We ran detailed balance with unit sticking on r²SCAN+rVV10//rev-vdW-DF2 on Ru(CH2CHCHCH2)(PhEt) adsorbed on Ru(10-15) (PhEt: ethylbenzene) (remark: the same calculation in rev-vdW-DF2 missed its lab check on binding energies) and found that its desorption rate constant at 200 °C, log10(k/s⁻¹) is -37.2, its desorption rate constant at 300 °C, log10(k/s⁻¹) is -27.7 and its desorption rate constant at 400 °C, log10(k/s⁻¹) is -21.1.
When MoO2Cl adsorbed on Mo/N-terminated β-Mo2N(001) is calculated with detailed balance with unit sticking on optB88-vdW//rev-vdW-DF2 (remark: the same calculation in rev-vdW-DF2 missed its lab check on binding energies), the desorption rate constant at 200 °C, log10(k/s⁻¹) is -37.5, the desorption rate constant at 300 °C, log10(k/s⁻¹) is -27.7 and the desorption rate constant at 400 °C, log10(k/s⁻¹) is -20.8.
When cyclo[CH(CH3)CH2CH2CH2CH2](ads) on HfN(100), Hf/N-terminated is calculated with detailed balance with unit sticking on optB88-vdW//rev-vdW-DF2 (remark: the same calculation in rev-vdW-DF2 missed its lab check on binding energies; the program warned about an electronic state), the desorption rate constant at 200 °C, log10(k/s⁻¹) is 9.1, the desorption rate constant at 300 °C, log10(k/s⁻¹) is 10.3 and the desorption rate constant at 400 °C, log10(k/s⁻¹) is 11.1.
When WOCl3 on W(110) is calculated with detailed balance with unit sticking on rev-vdW-DF2 (remark: this method missed its lab check on binding energies), the desorption rate constant at 200 °C, log10(k/s⁻¹) is -33.8, the desorption rate constant at 300 °C, log10(k/s⁻¹) is -24.6 and the desorption rate constant at 400 °C, log10(k/s⁻¹) is -18.1.
When MoOI4 adsorbate on the silicon-terminated (112) face of tetragonal-phase MoSi2 is calculated with detailed balance with unit sticking on RPBE//rev-vdW-DF2 (remark: the same calculation in rev-vdW-DF2 missed its lab check on binding energies; the surface itself rearranges; some starts fell apart, so it may be short-lived), the desorption rate constant at 200 °C, log10(k/s⁻¹) is -6.4, the desorption rate constant at 300 °C, log10(k/s⁻¹) is -2.1 and the desorption rate constant at 400 °C, log10(k/s⁻¹) is 0.9.
When HF adsorbed on Si-terminated Mo5Si3(110) is calculated with detailed balance with unit sticking on RPBE//rev-vdW-DF2 (remark: the same calculation in rev-vdW-DF2 missed its lab check on binding energies), the desorption rate constant at 200 °C, log10(k/s⁻¹) is 13.4, the desorption rate constant at 300 °C, log10(k/s⁻¹) is 13.4 and the desorption rate constant at 400 °C, log10(k/s⁻¹) is 13.3.
We ran detailed balance with unit sticking on rev-vdW-DF2 on Mo(321) with adsorbed cyclo-C(CHCH2)CHCHCHCHCH (remark: this method missed its lab check on binding energies) and found that its desorption rate constant at 200 °C, log10(k/s⁻¹) is -22.8, its desorption rate constant at 300 °C, log10(k/s⁻¹) is -15.4 and its desorption rate constant at 400 °C, log10(k/s⁻¹) is -10.2.
When H2O(ads) on NiSi(111) with Ni/Si termination is calculated with detailed balance with unit sticking on r²SCAN+rVV10//rev-vdW-DF2 (remark: the same calculation in rev-vdW-DF2 missed its lab check on binding energies), the desorption rate constant at 200 °C, log10(k/s⁻¹) is 7.8, the desorption rate constant at 300 °C, log10(k/s⁻¹) is 9.1 and the desorption rate constant at 400 °C, log10(k/s⁻¹) is 10.0.
We ran detailed balance with unit sticking on RPBE//rev-vdW-DF2 on atomic Br adsorbed on Si-terminated C49-TiSi2(021) (axes a < c < b) (remark: the same calculation in rev-vdW-DF2 missed its lab check on binding energies) and found that its desorption rate constant at 200 °C, log10(k/s⁻¹) is -14.3, its desorption rate constant at 300 °C, log10(k/s⁻¹) is -9.4 and its desorption rate constant at 400 °C, log10(k/s⁻¹) is -5.9.
We ran detailed balance with unit sticking on r²SCAN+rVV10//rev-vdW-DF2 on AlCpCl2 adsorbed on Al/Ni-terminated NiAl(110) (remark: the same calculation in rev-vdW-DF2 missed its lab check on binding energies) and found that its desorption rate constant at 200 °C, log10(k/s⁻¹) is -0.3, its desorption rate constant at 300 °C, log10(k/s⁻¹) is 2.7 and its desorption rate constant at 400 °C, log10(k/s⁻¹) is 4.8.
When TaF3 surface species on an Al3Ta(110) slab with aluminum termination is calculated with detailed balance with unit sticking on r²SCAN+rVV10//rev-vdW-DF2 (remark: the same calculation in rev-vdW-DF2 missed its lab check on binding energies), the desorption rate constant at 200 °C, log10(k/s⁻¹) is -20.6, the desorption rate constant at 300 °C, log10(k/s⁻¹) is -14.0 and the desorption rate constant at 400 °C, log10(k/s⁻¹) is -9.4.
We ran detailed balance with unit sticking on RPBE//rev-vdW-DF2 on C2H4 on Rh(111) (remark: the same calculation in rev-vdW-DF2 missed its lab check on binding energies) and found that its desorption rate constant at 200 °C, log10(k/s⁻¹) is 11.2, its desorption rate constant at 300 °C, log10(k/s⁻¹) is 12.0 and its desorption rate constant at 400 °C, log10(k/s⁻¹) is 12.5.
When Al(N(CH3)2)I2 adsorbed on Al-terminated θ-CuAl2(001) is calculated with detailed balance with unit sticking on r²SCAN+rVV10//rev-vdW-DF2 (remark: the same calculation in rev-vdW-DF2 missed its lab check on binding energies), the desorption rate constant at 200 °C, log10(k/s⁻¹) is -7.7, the desorption rate constant at 300 °C, log10(k/s⁻¹) is -3.2 and the desorption rate constant at 400 °C, log10(k/s⁻¹) is 0.0.
We ran detailed balance with unit sticking on RPBE//rev-vdW-DF2 on AlHI2 adsorbed at the Al-terminated γ-TiAl(110) surface (remark: the same calculation in rev-vdW-DF2 missed its lab check on binding energies) and found that its desorption rate constant at 200 °C, log10(k/s⁻¹) is 1.9, its desorption rate constant at 300 °C, log10(k/s⁻¹) is 4.6 and its desorption rate constant at 400 °C, log10(k/s⁻¹) is 6.4.
We ran detailed balance with unit sticking on r²SCAN+rVV10//rev-vdW-DF2 on SiO(ads) on CoAl(110) with Al/Co termination (remark: the same calculation in rev-vdW-DF2 missed its lab check on binding energies; the slab's lower magnetic state isn't used) and found that its desorption rate constant at 200 °C, log10(k/s⁻¹) is -17.2, its desorption rate constant at 300 °C, log10(k/s⁻¹) is -11.4 and its desorption rate constant at 400 °C, log10(k/s⁻¹) is -7.3.
We ran detailed balance with unit sticking on optB88-vdW//rev-vdW-DF2 on SiBr2I2 surface species on a TaSi2(10-12) slab with silicon termination (remark: the same calculation in rev-vdW-DF2 missed its lab check on binding energies) and found that its desorption rate constant at 200 °C, log10(k/s⁻¹) is 10.3, its desorption rate constant at 300 °C, log10(k/s⁻¹) is 11.5 and its desorption rate constant at 400 °C, log10(k/s⁻¹) is 12.3.